Calculated properties

Task: estimate the PBEsol ΔSCF on r2SCAN+rVV10 geometries result for an N atom (in C6H16N2Zr; bonded to 2 C and Zr; one of 2 alike) of the adsorbed product of the step O-H* + O-Zr(NEtMe)3* → (O)2Zr(NEtMe)2* + HNEtMe (earlier: Zr(NEtMe)4 binds at O-H and loses NEtMe as HNEtMe) on a-SiO2 (4.1 OH/nm²) (coverage 0.69 per nm²) (remark: its lab check passed, but had no case like this; one small patch, and a learned potential made the glass; the surface is metastable, as it has a lower form; the product may have lower forms).
Answer: binding energy Eb of the nitrogen 1s level with respect to the vacuum level of the surface without adsorbates (calibrated to one measured line) 403.42 eV

Q: What does PBEsol on HSE06 geometries give for the N–Y complex (N_i–Y_Al) in AlN (charge +1, spin 1, about C1 symmetry, nucleus: N with 4 Al at 1.84 to 1.91 Å, 2.89 Å from the atom with the most spin)?
A: The ¹⁴N Fermi contact hyperfine constant is 2.59 MHz, the nitrogen-14 anisotropic hyperfine parameter (A∥ − a)/2 is 0.97 MHz, the ¹⁴N nuclear quadrupole coupling constant is 0.34 MHz and the spin density integrated over the atom's Voronoi cell is 0.034 electrons.

Task: estimate the PBEsol on HSE06 geometries result for the Be–Al complex (Be_Si–Al_Si) in 4H-SiC (4H polytype, charge 0, spin 1/2, on the hexagonal site of Si and the quasi-cubic site of Si, about Cs symmetry, nucleus: C with 1 Be at 1.80 Å and 3 Si at 1.87 to 1.89 Å, 3.16 Å from the atom with the most spin) (remark: the ground state is unsure; a mean over unlike nuclei or directions; may be spin-contaminated; rough, as it's sensitive to the k-mesh).
Answer: isotropic HFCC for ¹³C 3.67 MHz and dipolar ¹³C hyperfine coupling constant T (A∥ = a_iso + 2T) -0.69 MHz

Task: estimate the HSE06 + one-dimensional multiphonon theory result for the vacancy–Mg complex (V_Ga–Mg_Ga) in GaN (net spin 1 μB at charge +1 and 0 μB at charge 0) (remark: other routes probably dominate; depends on where the coupling is taken; such values missed their lab check badly, and real capture can be far faster).
Answer: direct non-radiative multiphonon capture cross-section for electrons at 300 K, defect initially in charge state +1 1.1e-24 cm², direct non-radiative multiphonon capture cross-section for electrons at 450 K, defect initially in charge state +1 8.9e-24 cm² and electron capture coefficient Cn at 300 K by direct multiphonon capture, initial charge state +1 2.7e-17 cm³/s

Q: What does r2SCAN+rVV10 give for Ge(111), with one H on each top Ge atom, after replacing 2.4 H per nm² by Cl (1.25 nm² cell)?
A: The q_Cl from Bader charge analysis, averaged over added Cl with 1 Ge in the first coordination shell is -0.57 e and the mean Cl-Ge bond length for added Cl bonded to 1 Ge is 2.192 Å.

Q: What does HISS give for the vacancy–Al complex (V_O–Al_Hf) in monoclinic HfO2 (on the O site with 3 Hf neighbours at a mean 2.08 Å, net spin 0 μB at charge +1 and 1 μB at charge 0) (remark: the host also self-traps holes; such values missed their lab check)?
A: The Eem for hole capture at q = 0 (vertical, if radiative) is 3.64 eV and the vertical valence-band-to-defect transition energy, initial charge +1 is 6.13 eV.

Task: estimate the r2SCAN meta-GGA result for an O atom (bonded to 2 In, 1 Ga and 1 Zn; 2.75 Å from the defect) at an O vacancy holding one H (charge +1; as H on metal; the missing O was bonded to 1 In, 1 Ga and 1 Zn; nearest metals Ga at 1.7 Å, In at 2.3 Å, Zn at 2.4 Å, In at 3.3 Å and Zn at 3.3 Å) in amorphous In-Ga-Zn-O (In:Ga:Zn = 2:1:2) (remark: not checked against measurements; a learned potential made the glass; without the cell's charged background, about 0.2 eV higher per unit of positive charge; with the core hole its sign may differ).
Answer: initial-state O 1s core-level shift (CLS) from the mean O binding energy in the defect-free film 0.73 eV and ΔEB(O 1s, initial state) with respect to the same site in the defect-free cell 0.05 eV

Q: What does r2SCAN + transition-state theory with a kT/h prefactor give for a regular Al-O bond near the interface of orthorhombic HfO2(100) on amorphous Al2O3 (1.1 Å into the amorphous Al2O3 from interface 1, total charge 0, reaction: Al-O + H2 → Al-H + H-O) (remark: one path at one site in one model; may include a change elsewhere in the stack; r2SCAN's zero-point terms may not suit the hybrids; not checked against measurements)?
A: The log10 of the ZPE-corrected forward rate constant in s⁻¹ at 125 °C is 4.3, the log10 of the ZPE-corrected forward rate constant in s⁻¹ at 400 °C is 8.0, the log10 of the ZPE-corrected reverse rate constant in s⁻¹ at 125 °C is 8.0 and the log10 of the ZPE-corrected reverse rate constant in s⁻¹ at 400 °C is 10.2.

Q: What does r2SCAN+rVV10 give for a shorted capacitor of wurtzite Al0.67Sc0.33N (0001) between Mo(110) electrodes (8 cation planes thick, ordered alloy with zigzag chains of the rarer cation, bcc Mo strained to fit the film, abrupt single-domain model, with 1/3 N removed for each outermost cation at its top interface) (remark: not checked against measurements)?
A: The shift in the average of the top and bottom electron barriers on switching the polarization from down to up is -0.09 eV, the energy asymmetry between the polar states, E(Pup) − E(P_down) is 0.44 J m⁻² and the top-electrode voltage at which both polarization states are equally stable (to first order) is -0.20 V.

Q: What does LC-ωPBE-D3(BJ)/SMD//B3LYP-D4 give for Si–O bond rupture in Si(OH)3-OH on reaction with H3PO4 in aqueous medium (no further explicit waters, etchant at 1 mol/L, associative path) (remark: this method missed its lab check; the change with temperature is unreliable)?
A: The lg(k/s⁻¹) per bond from Eyring theory at 80 °C and c(etchant) = 1 mol/L is 3.1 and the lg(k/s⁻¹) per bond from Eyring theory at 160 °C and c(etchant) = 1 mol/L is 3.3.

Q: What does BEEF-vdW on rev-vdW-DF2 geometries give for an ordered monolayer of the amine C18H39N (R-NH2 → RNH2*, R = octadecyl) on clean RuO2(110) surface (5.1 molecules per nm², 2 per cell) (remark: not checked against measurements; r2SCAN+rVV10's magnetism here may be an artefact; without spin, though the layer may be magnetic)?
A: The reaction energy per molecule relative to the uncoated surface and gas-phase molecules (negative = favorable) is -2.00 eV.

Task: estimate the HSE06 hybrid DFT result for Pca2₁ ZrO2 with 12.5% Ho on cation sites, compensated by vacancies on 3.12% of O sites (stress-free, one quasi-random Zr28Ho4O62 cell, single domain, axis 1 the long one and 3 along the polarization as counted from fluorite) (remark: not checked against measurements; a more distorted form of the stress-free polar phase is lower).
Answer: elastic stiffness constant C11 327 GPa, elastic stiffness constant C22 371 GPa, elastic stiffness constant C33 383 GPa, elastic stiffness constant C23 131 GPa, elastic stiffness constant C13 107 GPa and elastic stiffness constant C12 132 GPa

Task: estimate the RPBE ΔSCF on r2SCAN+rVV10 geometries result for a P atom (bonded to 3 O and C) of intact adsorbed BuPO3H2 on bare Ru(0001) slab (coverage 0.63 per nm²) (remark: not checked against measurements).
Answer: core-level P 2p3/2 binding-energy shift (relative to P bonded to 3 O and C in gaseous BuPO3H2, after adding the adsorbate-free surface's work function) -0.42 eV

Q: What does r2SCAN meta-GGA give for a (1 1 1)-oriented surface of FeAl (space group Pm-3m) (16.4 Å slab, relaxed in the 1×1 cell, cut between atomic planes 0.82 Å apart, with Fe outermost on one side and Al on the other, on the side cut with Fe outermost, for the outermost Fe atom) (remark: a lower, probably false magnetic state was set aside)?
A: The out-of-plane displacement Δz from the bulk site (positive outward) is -0.26 Å, the in-plane shift Δr∥ from the bulk lattice site is 0.00 Å, the Bader charge is -1.21 e and the minimum Fe-Al distance is 2.292 Å.

Q: What does binary-encounter-Bethe (BEB) theory on G0W0 levels//ωB97X-D3(BJ) give for gaseous Mg(CF3)2 (name: bis(trifluoromethyl)magnesium) (remark: not checked against measurements)?
A: The electron collisional ionisation rate coefficient in a Maxwellian plasma with kT_e = 2 eV is 8.1e-17 m³/s, the electron collisional ionisation rate coefficient in a Maxwellian plasma with kT_e = 3 eV is 9.2e-16 m³/s, the electron collisional ionisation rate coefficient in a Maxwellian plasma with kT_e = 5 eV is 8.2e-15 m³/s and the electron collisional ionisation rate coefficient in a Maxwellian plasma with kT_e = 10 eV is 5.8e-14 m³/s.

Q: What does rev-vdW-DF2//r2SCAN+rVV10 give for a neutral Al atom on Si's site in 2×1-reconstructed clean Si(001) surface at +3.0% biaxial in-plane strain (2.51 nm² cell) (remark: r2SCAN+rVV10 missed its lab check; a bare dimer is flat rather than buckled in some state; a structure isn't fully relaxed; includes a rearrangement of the surface; on this stretched face a flat dimer may be lower; the reference has a trapped carrier, so it depends on that one's depth)?
A: The E_seg(9→3), site below a dimer row, negative = favourable is -0.73 eV and the segregation energy from the ninth to the fourth atomic layer (under a dimer row), negative if favourable is -1.08 eV.

Q: What does rev-vdW-DF2 give for the CCH2CC(O)O adsorbate on Ir(100)?
A: The nearest surface Ir distance from adsorbate C is 1.93 Å, the nearest surface Ir distance from adsorbate O is 2.12 Å, the longest intra-adsorbate C-C bond length is 1.54 Å, the r(C–H) within the adsorbate is 1.10 Å and the longest C–O bond in the adsorbed species is 1.42 Å.

Q: What does RPBE//r2SCAN+rVV10 give for the reaction H2S(g) → S(surface) + H2(g) on rearranged form of bare C54-TiSi2(001), after adsorbing 5.1 S per nm² (1.57 nm² cell) (remark: not checked against measurements; a rebuilt layer, which a real surface needn't reach)?
A: The ΔEr averaged over coverage from 0 to this value is -1.50 eV.

Q: What does r2SCAN with a full core hole give for an O atom (neighbours Ga at 1.88 Å (which has 4 O), In at 2.08 Å (5 O), In at 2.18 Å (5 O)) in indium gallium oxide (amorphous, 1 In per 1 Ga) (defect-free, quenched sample 6, 1 eV broadening, energy scale calibrated to ZnO's measured peak) (remark: such values missed their lab check; a learned potential made the glass)?
A: The O K-edge absorption threshold (taken at a cross-section of 0.25 Mb) is 532.21 eV, the spectral centroid Ec of the oxygen K-edge absorption in the range 528 to 548 eV is 538.40 eV, the 1st peak energy in O K-XANES (of 2 peaks) is 533.7 eV and the absorption peak position E_peak at the O K edge (peak 2 of 2) is 538.7 eV.

Task: estimate the HSE06 on r2SCAN geometries result for an O atom (bonded to 1 In, 1 Ga and 1 Zn; 2.62 Å from the defect) at an O vacancy with one H 2.8 Å away (charge -1; as H on metal; the missing O was bonded to 2 Ga and 2 Zn; the metals nearest to the vacant site are Ga at 1.5 Å, Ga at 1.6 Å, Zn at 2.5 Å, Zn at 2.8 Å and Ga at 3.6 Å) in a-InGaZnO4 (low density, 5.24 g/cc) (remark: such values missed their lab check; a learned potential made the glass; metals trap two of the electrons, and in HSE06 such forms are almost never as stable as charge +1).
Answer: NQCC C_Q for ¹⁷O 5.44 MHz

Q: What does r2SCAN+rVV10 give for a surface F atom (bonded to Si of the adsorbate; level with the adsorbate-free surface's top heavy atom) beside reacted SiH3(NiPr2) (split into C6H16FNSi (with F from the slab, with no bond to the surface) and H (on Si)) on F-terminated Si(100)-(2×1) (one F per dimer atom) (coverage 0.85 per nm²) (remark: other products may be lower)?
A: The fluorine–silicon bond distance to the adsorbate is 1.63 Å.

Task: estimate the r2SCAN meta-GGA result for an O atom (bonded to 2 In and 2 Ga; 3.22 Å from the defect) at an O vacancy (charge 0; the missing O was bonded to 2 In and 2 Ga; nearest metals Ga at 1.6 Å, In at 2.1 Å, Ga at 2.2 Å, In at 2.4 Å and Ga at 3.4 Å) in amorphous In-Ga oxide (In:Ga = 2:1) (remark: not checked against measurements; a learned potential made the glass; the structure isn't a minimum in HSE06; with the core hole its sign may differ).
Answer: initial-state O 1s core-level shift (CLS) from the mean O binding energy in the defect-free film 0.11 eV and ΔEB(O 1s, initial state) with respect to the same site in the defect-free cell -0.03 eV

Q: What does ωB97X-D3(BJ) give for gaseous VO(SiClF2)Cl2 (remark: a species has a lower, rearranged form)?
A: The magnitude of the dipole moment is 1.72 D.

Task: estimate the r2SCAN meta-GGA result for Mg on Si's site next to Si on N's site in beta-Si3N4 (space group P63/m) (on the N site with 3 Si neighbours at a mean 1.74 Å, net spin 1 μB at charge +2 and 0 μB at charge +1, in a metastable form at charge +1) (remark: it has rearranged away from the named sites; a lower electronic state was found; such values missed their lab check).
Answer: relaxation energy in charge state +2, from the equilibrium geometry of charge state +1 0.91 eV, Huang-Rhys parameter for charge state +2, from the relaxed geometry of charge state +1 29, energy of the effective phonon mode at charge +2, 1D configuration coordinate for the +2/+1 transition 26 meV, relaxation energy in charge state +1, from the equilibrium geometry of charge state +2 0.91 eV, Huang-Rhys parameter for charge state +1, from the relaxed geometry of charge state +2 21 and energy of the effective phonon mode at charge +1, 1D configuration coordinate for the +2/+1 transition 35 meV

Task: estimate the HSE06 hybrid DFT result for Re on the Hf site (Re_Hf) in ordered Hf0.5Zr0.5O2 (space group Cmmm) (remark: spin-orbit coupling matters here, and is left out; less sure for a partly filled d or f shell; a charge may not be stable; the carriers may be the host's own; the host's gap may be too narrow).
Answer: transition level ε(-2/-3) measured from the VBM 5.26 eV and transition level ε(-2/-3) measured down from the CBM 0.10 eV

Q: What does r2SCAN on HSE06 geometries give for Nb on Zr's site next to a vacancy of O in monoclinic ZrO2 (space group P21/c) (charge -1, spin 1, on the O site with 4 Zr at a mean 2.21 Å, about C1 symmetry, nucleus: Zr with 7 O at 2.05 to 2.29 Å, 3.43 Å from the atom with the most spin) (remark: not checked against measurements)?
A: The quadrupole interaction constant eQV_zz/h for zirconium-91 is -19.8 MHz.

Task: estimate the PW6B95-D3(BJ)//ωB97X-D3(BJ) result for the gas-phase ligand exchange TaH3I2 + SiH4 → TaH4I + SiH3I (remark: not checked against measurements).
Answer: ΔH_rxn at 298 K 119.5 kJ mol⁻¹

Q: What does optB88-vdW//rev-vdW-DF2 give for an adlayer of vtms on Al/Cu-terminated θ-CuAl2(101) (1.88 nm² cell, vtms: vinyltrimethylsilane, SiC5H12) (remark: not checked against measurements; the surface itself rearranges; a forced packing, past saturation)?
A: The integral adsorption energy per adsorbate at 3.7 nm⁻² (negative if bound) is -0.47 eV and the integral adsorption energy per adsorbate at 4.3 nm⁻² (negative if bound) is -0.03 eV.

Q: What does RPBE on rescaled r2SCAN geometries give for F trapped at a vacancy in Hf (space group P63/mmc) (remark: not checked against measurements)?
A: The log10 of the vacancy-to-host-atom ratio at which half of the fluorine is trapped at 100 °C is -12.5, the log10 of the vacancy-to-host-atom ratio at which half of the fluorine is trapped at 400 °C is -7.3 and the log10 of the vacancy-to-host-atom ratio at which half of the fluorine is trapped at 800 °C is -4.9.

Q: What does HSE06 on r2SCAN geometries give for an O atom (bonded to 1 In, 1 Ga and 1 Zn; 3.95 Å from the defect) at an O vacancy holding one H (charge -1; as H on metal; the missing O was bonded to 1 Ga and 2 Zn; nearest metals Zn at 1.6 Å, Ga at 1.6 Å, Zn at 2.6 Å, Zn at 2.7 Å and Zn at 3.4 Å) in amorphous In-Ga-Zn-O (In:Ga:Zn = 2:1:1) (remark: such values missed their lab check; a learned potential made the glass; it may ionize in a larger cell; metals trap two of the electrons, and in HSE06 such forms are almost never as stable as charge +1)?
A: The NQCC C_Q for ¹⁷O is 5.30 MHz.

Task: estimate the DD-PBE0 on r2SCAN geometries result for W dissolved interstitially in a-SiCN:H with 21% H (charge +2, Fermi level at mid-gap, mean over cells' lowest sites) (remark: not checked against measurements; the glass is a bond-switching model; the guest binds to a flaw of the glass in some cells; the glass settled further in some cells).
Answer: insertion energy relative to an isolated W atom -4.61 eV

Task: estimate the HSE06 hybrid DFT result for an interface-adjacent O interstitial in the HfO2/GaN(0001) heterostructure (4.4 Å into the amorphous HfO2 from interface 2, the N face, (000-1), of GaN against HfO2, bonded to 3 Hf + 1 O at charge 0, bonded to 4 Hf at charge -2) (remark: one site in one model; a metastable level; not converged with the cell's size; this method missed its lab check; includes rebonding).
Answer: vertical charge transition level above the GaN VBM (charge -1 → -2) 2.47 eV, E(q = -2, geometry of q = -1) − E(q = -2, relaxed geometry) 1.83 eV and ΔQ = (Σ mi ΔR_i²)^½ between charge states -1 and -2 6.9 amu^½ Å